First-principles data

| Compound | Symmetry | System | Functional | Remark | Specific surface energy [J/m²] |
|---|---|---|---|---|---|
| (10-10)-oriented C14 MgIr₂ surface | - | 8.9 Å film | optPBE-vdW | doubtful: it includes the strain energy of another functional's geometry | 1.9 |
| (010)-oriented Sc₃InGaN₅ surface | Imm2 | 6.8 Å film | r²SCAN | - | 1.1 |
| Li3CuCl4 | R3m | (11-20) surface, 5.7 Å film | r2SCAN+D3(BJ) | - | 0.3 |
| (0001)-oriented MgAg₄Al₂ surface | R-3m | 13.9 Å film | r2SCAN+rVV10 | doubtful: it includes the strain energy of another functional's geometry | 1.0 |
| TaAu4 | I4/mmm | (110) surface, 8.2 Å film | GGA-PBEsol | - | 1.6 |
| KICl2 | C2/c | (001) surface, 4.3 Å film | SG4 | - | 0.0 |
| (100)-oriented Pd₃Se₂ surface | Cmcm | 7.1 Å film | GGA-PBEsol | - | 0.7 |
| (010)-oriented La₂FeCoCGe₂ surface | Cm | 4.0 Å film | PET-OMat-S (machine-learned potential) | - | 1.3 |
| (100)-oriented Mg₂CdZn₂Se₅ surface | Imm2 | 8.2 Å film | HSE | - | 0.4 |
| (100)-oriented BaNiGa₃ surface | I4mm | 11.0 Å film | GGA-PBEsol | - | 0.9 |
| (11-20)-oriented SrAgBi surface | P6₃mc | 7.3 Å film | MACE-MPA-0 (machine-learned potential) | - | 0.5 |
| (110)-oriented Ni₃ZnAl₂ surface | P4/mmm | 8.1 Å film | r2SCAN+rVV10 | - | 2.0 |